Calculated properties

reaction SiClN(C(CH₃)(NCH₃))(CH₃)* → SiN(C(CH₃)(NCH₃))(CH₃)* + Cl* on Ni/Si-terminated NiSi(010) (axes b < a < c); RPBE//rev-vdW-DF2; activation barrier from the adsorbed reactant 0.24 eV
reaction Rh(EtCp)(chd)* + H* → Rh(chd)* + EtCpH* on Rh(111) precovered with 10.2 H per nm², 1.57 nm² cell, EtCpH: 1-ethylcyclopentadiene, chd: 1,3-cyclohexadiene; r2SCAN+rVV10//rev-vdW-DF2 (remark: the same calculation in rev-vdW-DF2 missed its lab check on clean surfaces' barriers; the path may rise further; only an estimate, as no saddle converged; the slab's lower magnetic state isn't used); activation barrier from the separately adsorbed reactants 0.95 eV
monoclinic HfO₂, Hf-site vacancy neighboring S at the O position, charge -1, spin 1/2, on the O site with 3 Hf at a mean 2.08 Å, about C1 symmetry, nucleus: Hf with 6 O at 1.96 to 2.24 Å and 1 S at 2.77 Å, 2.77 Å from the atom with the most spin; HSE (remark: this charge is never the stable one); net spin on the atom (in its Voronoi cell) 0.000 electrons; net d spin on the atom (in its PAW sphere) -0.005 electrons
zinc blende AlP, Nb at the Al position; r2SCAN with HSE06 band edges; highest stable charge 2 e; lowest stable charge 0.00 e
alpha-GaN, Cd at the Ga position neighboring B at the Ga position, charge -1, C1 symmetry, local vibrational mode: the 6th highest of 7, in a phonon gap; r²SCAN (remark: its lab check passed, but had no case like this); harmonic wavenumber 463 cm-1; harmonic wavenumber (¹⁰B in place of ¹¹B at the defect's B) 468 cm-1
amorphous oxide of In and Ga in the atomic ratio 1:5, Ga atom (with a share of the trapped electrons; neighbours O at 1.86, 1.93 and 1.98 Å; nearest metal Ga at 2.44 Å; 1.39 Å from the defect) at an O vacancy with one H 3.0 Å away (charge -1; as H on metal; the missing O was bonded to 3 Ga; the metals nearest to the vacant site are Ga at 1.4 Å, Ga at 1.7 Å, Ga at 2.2 Å, Ga at 3.5 Å and Ga at 3.5 Å); LAK on r2SCAN geometries (remark: such values missed their lab check; a learned potential made the glass; metals trap two of the electrons, and in HSE06 such forms are almost never as stable as charge +1; includes a lasting rearrangement of the glass; the sign means little, as η is near 1); quadrupole coupling C_Q of ⁷¹Ga -21.9 MHz; field-gradient asymmetry η 0.88
Ta in No. 229, substrate-free layer, 2.96 nm thick, parallel to the (111) plane, 31 atomic layers; r²SCAN (remark: magnetic here, unlike the bulk, perhaps spuriously; functionals differ widely on its moments); largest atomic magnetic moment 0.65 μB; lowest atomic magnetic moment (negative if opposed to the largest) -0.65 μB; net sum of the atomic magnetic moments (per 31-atom cell) 0.00 μB
additional F atom adsorbed on the Si-terminated (101̄2) surface of TaSi₂ carrying 19.6 preadsorbed F per nm², 1.53 nm² cell; rev-vdW-DF2 (remark: this method missed its lab check on clean surfaces; the surface itself rearranges; the layer rearranges into a lower form than its reference; the layer has a lower arrangement that the search missed; may include a further rebuilding of the surface); adsorption energy (negative if bound) -5.23 eV; change in adsorption energy from the clean surface (positive if weaker) -0.13 eV
SiHMe3 adsorbed on hydroxylated wurtzite ZnO(0001), with 5.6 bridging OH per nm², coverage 0.92 per nm², intact; r2SCAN+rVV10 (remark: the slab has an unscreened polarization field; at best metastable, as a reacted form is lower in r2SCAN+rVV10); deformation energy of the surface 0.02 eV; deformation energy of the adsorbate 0.01 eV; interaction energy of the deformed adsorbate and surface -0.60 eV; nonlocal dispersion term of the adsorption energy -0.35 eV
Zn₀.₆₇Mg₀.₃₃O in the flat-layer P6_3/mmc-type hexagonal structure (planarity imposed), cation sites 4.17% occupied by Zr and 4.17% vacant for charge neutrality, stress-free, one quasi-random Zn28Mg16Zr2O48 cell; GGA-PBEsol (remark: not checked against measurements); lattice constant a 3.454 Å; lattice constant c 4.397 Å
Zn₀.₆₇Mg₀.₃₃O in the flat-layer P6_3/mmc-type hexagonal structure (planarity imposed), cation sites 12.5% occupied by Al and 6.25% vacant for charge neutrality, stress-free, one quasi-random Zn23Mg16Al6O48 cell; r2SCAN+rVV10; effective coordination number of O 4.3; mean bond length of O 1.989 Å
hexagonal BN, B-on-N antisite defect, at the measured lattice, charge +1, spin 1/2, about C1 symmetry, nucleus: B with 3 N at 1.44 to 1.46 Å, 3.83 Å from the atom with the most spin; r2SCAN on HSE06 geometries (remark: the state is in doubt; in a test radical the isotropic part was over 25% off the all-electron value); isotropic ¹¹B hyperfine coupling a 12.0 MHz; axial ¹¹B hyperfine coupling b (A∥ = a + 2b) 2.06 MHz
the aqueous equilibrium [Ca(C2H6O7P2)(H2O)5] + H2O ⇌ [Ca(C2H5O7P2)(H2O)6]⁻ + H⁺, ligand, in any protonation state: 1-hydroxyethane-1,1-diphosphonate; ωB97M-V/SMD//B3LYP-D4 with 12 explicit outer waters (remark: this method missed its lab check; the method's mean absolute error on like measurements is 1.6 log units); pKa at 25 °C 5.7; standard Gibbs energy of reaction at 25 °C 32.3 kJ/mol
C1 Nb1 in No. 225, added Ag atom, having taken the site of one C, which it pushed off; r²SCAN; Bader charge of Ag -0.58 e; magnetic moment of Ag 0 μB; relaxation volume 21.4 Å³; shortest Ag-C distance 2.19 Å; shortest Ag-Nb distance 2.49 Å
amorphous oxide of Ga and Zn in the atomic ratio 1:2, O atom (neighbours Ga at 1.83 Å (which has 3 O), Ga at 1.88 Å (4 O), Zn at 1.96 Å (4 O); 3.01 Å from the defect) at an O vacancy holding one H (charge 0; as H on metal; the missing O was bonded to 2 Ga and 1 Zn; nearest metals Zn at 1.7 Å, Ga at 2.1 Å, Ga at 2.1 Å, Ga at 3.4 Å and Zn at 3.4 Å); r²SCAN (remark: not checked against measurements; a learned potential made the glass; it may ionize in a larger cell; this form is never the stable one in HSE06); isotropic ¹⁷O hyperfine coupling -66.4 MHz; principal ¹⁷O hyperfine value (smallest in size) -58.5 MHz; principal ¹⁷O hyperfine value (middle in size) -58.8 MHz; principal ¹⁷O hyperfine value (largest in size) -82.0 MHz
amorphous oxide with a metal composition of In:Ga:Zn = 2:3:1, Zn atom (bonded to 4 O; 2.80 Å from the defect) at an O vacancy (charge 0; the missing O was bonded to 1 In, 2 Ga and 1 Zn; nearest metals In at 1.6 Å, Ga at 1.7 Å, Ga at 2.3 Å, Zn at 2.8 Å and Ga at 3.4 Å); r²SCAN (remark: not checked against measurements; a learned potential made the glass; with the core hole its sign may differ); initial-state Zn 1s binding-energy shift (relative to its element's mean in the defect-free film) 0.24 eV; initial-state Zn 1s binding-energy shift (relative to the same atom without the defect) 0.22 eV
rutile TiO2 in P42/mnm, Pd on Ti's site, net spin 1 μB at charge -1 and 2 μB at charge -2; HISS (remark: depends on the cell's size; such values missed their lab check); vertical emission energy if radiative (electron capture at charge -1) 0.37 eV; vertical photoionization energy (electron release from charge -2) 3.05 eV
a Ga dangling bond (backed by three As) near the interface of Al2O3 on In0.5Ga0.5As(110), 1.2 Å into the In0.5Ga0.5As from interface 1, the upper (110) face of In0.5Ga0.5As against Al2O3, total charge 0, reaction: Ga-H → bare Ga + H in a nearby bond; r²SCAN (remark: one path at one site in one model; the bonds that change differ from those named; an end point may not be fully relaxed; not checked against measurements); forward barrier 1.43 eV
α-cristobalite SiO₂(101) at a hydroxyl coverage of 4.9 nm⁻² (one OH per silanol Si), reaction Ge-O-H* + SiCl4 → Ge-O-SiCl3* + HCl (next cycle's ligand exchange; following O-H* + GeCl4 → O-GeCl3* + HCl and then O-GeCl3* + H2O → O-GeCl2(OH)* + HCl and then O-GeCl2(OH)* + H2O → O-GeCl(OH)2* + HCl and then O-GeCl(OH)2* + H2O → O-Ge(OH)3* + HCl; the grafted Ge is bonded to one O of the surface), 1.63 nm² cell; HSE06-D3(BJ)//r2SCAN+rVV10; computed gap of the thin slab with its surface states (before the step) 7.56 eV; highest occupied level of the slab (before the step, relative to vacuum) -8.99 eV; lowest unoccupied level of the slab (before the step, relative to vacuum) -1.43 eV; computed gap of the thin slab with its surface states (after the step, with any gaseous product gone) 7.36 eV; highest occupied level of the slab (after the step, with any gaseous product gone, relative to vacuum) -9.13 eV; lowest unoccupied level of the slab (after the step, with any gaseous product gone, relative to vacuum) -1.77 eV
amorphous Ga-Zn oxide (Ga:Zn = 2:1), Ga atom (bonded to 5 O; 3.03 Å from the defect) at interstitial H (charge -1; as a hydroxyl; nearest metals Ga at 2.5 Å, Ga at 2.5 Å, Ga at 2.6 Å, Ga at 3.0 Å and Ga at 3.1 Å); HSE06 on r2SCAN geometries (remark: such values missed their lab check; a learned potential made the glass; metals trap two of the electrons; includes a lasting rearrangement of the glass); quadrupole coupling C_Q of ⁷¹Ga -15.7 MHz
aqueous cleavage of the Si-Si bond of Si(OH)F-Si on an edge of a ten-atom cage cut from silicon and capped with H, as on a (100) face (a cluster model of silicon) by acid hydrolysis with H3O⁺, 3 further explicit waters, etchant at 1 mol/L, associative path; ωB97M-V/SMD//B3LYP-D4 (remark: this method missed its lab check; in ωB97M-V/SMD it lies below a neighboring minimum, so is no barrier from that side; probably too high, as the hydronium must stay beside the bond); Gibbs energy of the second transition state relative to the separated reactants (H transfer, 25 °C) 93.8 kJ/mol; Gibbs energy of the fourth transition state relative to the separated reactants (2 H transfers, 25 °C) 108.7 kJ/mol
aqueous conversion of [Bi(NH2OH)2(H2O)6]³⁺ (dodecahedral, singlet, ligand bound by 2 O on N, protonated at amine N ×2) to [Bi(NH2OH)2(H2O)5]³⁺ (capped trigonal prismatic, singlet, ligand bound by 2 O on N, protonated at amine N ×2), balanced by liquid water; ligand, in any protonation state: hydroxylamine; ωB97M-V/SMD//B3LYP-D4 with 12 explicit outer waters and a learned potential's vibrations (remark: not checked against measurements; unsure by about 10 kJ/mol); standard Gibbs energy change at 25 °C 24.0 kJ/mol
As1 Nb1 in No. 109, substrate-free layer, 0.69 nm thick, parallel to the (100) plane, 4 atomic layers, 300 K, current along [010]; r²SCAN (remark: not checked against measurements; magnetic here, unlike the bulk, perhaps spuriously; functionals differ widely on its moments; another spin state competes); ballistic conductance per width (Fermi level shifted by -0.2 eV) 3.67 G₀/nm; ballistic conductance per width (Fermi level shifted by -0.1 eV) 3.38 G₀/nm; ballistic conductance per width (Fermi level shifted by +0.1 eV) 3.56 G₀/nm; ballistic conductance per width (Fermi level shifted by +0.2 eV) 3.01 G₀/nm
non-crystalline HfSiO₄, reaction Hf-O + H2S → Hf-SH + H-O of one molecule with one Hf-O bond, lowest found in a search over such bonds; rev-vdW-DF2 on r2SCAN+rVV10 geometries (remark: barely checked against measurements; a learned potential made the glass; probably about 0.2 eV too low, to judge by coupled cluster on molecules; the search is unsure in glasses with a metal; the attacked bond doesn't fully break; a higher saddle may lie on the way); transition-state energy (relative to the free gas and the empty glass) -0.13 eV
Si-terminated PtSi(011) with subsurface interstitial F, axes b < a < c, 1.3 F atoms/nm², most stable site 2.37 to 4.73 Å deep; rev-vdW-DF2 (remark: this method missed its lab check on pure metals); absorption energy (F taken from gaseous HF minus ½ H2, negative if exothermic) 2.12 eV; energy relative to F on the surface 3.92 eV
rutile SnO2 in P42/mnm, Tc on Sn's site, charge +1, spin 1, about C2h symmetry, nucleus: Sn with 6 O at 2.05 to 2.13 Å, 3.2 Å from the atom with the most spin, mean of 2 alike; HSE (remark: the isotropic part lacks core polarization); isotropic ¹¹⁹Sn hyperfine coupling a -302 MHz; axial ¹¹⁹Sn hyperfine coupling b (A∥ = a + 2b) -7.93 MHz
one N2 molecule on free-standing graphene with a divacancy; HSE06-D3(BJ) on r2SCAN+rVV10 geometries (remark: r2SCAN+rVV10 missed its lab check on the few such cases measured; the molecule can also react with the sheet); adsorption energy (in its physisorption well, negative if bound) -0.123 eV
amorphous In-Ga-Zn oxide (In:Ga:Zn = 3:1:1), In atom (bonded to 5 O; 3.43 Å from the defect) at an O vacancy holding one H (charge -1; as H on metal; the missing O was bonded to 2 In and 1 Ga; nearest metals In at 2.0 Å, Ga at 2.2 Å, In at 2.3 Å, In at 3.4 Å and Ga at 3.6 Å); r²SCAN (remark: such values missed their lab check, which had only other elements; a learned potential made the glass; metals trap two of the electrons, and in HSE06 such forms are almost never as stable as charge +1); quadrupole coupling C_Q of ¹¹⁵In 225 MHz; field-gradient asymmetry η 0.80
Re in No. 194, substrate-free layer, 2.95 nm thick, parallel to the (101̄1) plane, 28 atomic layers, both faces Re-terminated and cut 0.35 Å above the next layer, 300 K, current along [11-2-3]; PBEsol + non-self-consistent spin-orbit coupling on rescaled r2SCAN geometries (remark: not checked against measurements); ballistic conductance per width (Fermi level shifted by -0.2 eV) 25.2 G₀/nm; ballistic conductance per width (Fermi level shifted by -0.1 eV) 21.1 G₀/nm; ballistic conductance per width (Fermi level shifted by +0.1 eV) 17.1 G₀/nm; ballistic conductance per width (Fermi level shifted by +0.2 eV) 18.4 G₀/nm
amorphous Ta₂O₅ with 4.7 OH/nm², reaction O-Zr(C5H5)(NMe2)2* + H2O → O-Zr(C5H5)(NMe2)(OH)* + HNMe2 (co-reactant's ligand exchange; following O-H* + ZrCp(NMe2)3 → O-Zr(C5H5)(NMe2)2* + HNMe2; the grafted Zr is bonded to one O of the surface; one surface proton has also moved), 1.27 nm² cell; rev-vdW-DF2//r2SCAN+rVV10 (remark: r2SCAN+rVV10 missed its lab check on barriers; a barrierless path may exist; a lower path may exist; one patch of a glass that a learned potential made; other bonds change too; the starting surface has a lower form); reverse barrier (from the adsorbed products) 1.68 eV; overall barrier (largest rise from any state to a later one, desorption included) 0.65 eV
bare Cu(111) slab, C atom (bonded to O and Ni, and to Cu of the surface; one of 3 alike) of intact adsorbed Ni(CO)4, coverage 1.14 per nm²; r2SCAN on r2SCAN+rVV10 geometries; Bader charge of C (ground state) 0.84 e; Bader charge of C (with the core hole, counting its charge) 0.14 e; adsorbate's gain of Bader electrons with the core hole (which overstates the charge transfer) 1.09
non-crystalline InGaZnO₄, reaction Zn-O + H2 → Zn-H + H-O of one molecule with one Zn-O bond, at one 2.05 Å bond picked for a low transition state, with the attacked Zn bonded to 4 O, and the leaving O to 2 Ga and 2 Zn at angles of 99°, 113° and 126° to the bond, at the transition state; r2SCAN+rVV10 (remark: a learned potential made the glass; other bonds change too; reducing the cations instead may be far more favourable); Bader charge of the attacked Zn 1.25 e; Bader charge of the leaving O -1.25 e; Bader charge of the molecule's attacking H -0.31 e; Bader charge of the transferred H 0.34 e